[HSE06] AgSrSeCl in P4/nmm, cell parameters taken from SrAgTeCl: calculated bandgap energy = 1.73 eV